Calculated properties

compound; system; functional; remark; Hirshfeld moment on Mn [μB]; total spin moment M_tot [μB]
single Mn atom on freestanding 1T-HfS2 monolayer with two S vacancies at nearest sites on opposite faces; activated state for permeation through the membrane; r²SCAN+rVV10; the spin state depends on the k-mesh; 3.95; 3